Simulation summary

## hexagonal NaICl2 (P6_3/mmc)
DD-r²SCANH results
calculated Eg: 3.83 eV